DFT results

cubic zinc(II) selenide, H interstitial, C3v-symmetric defect, net charge +1 / DFT-r2SCAN / H-Se bond distance at the defect in the 64-site cell with one k-point: 1.473 Å / total magnetic moment (spin contribution): 0 μB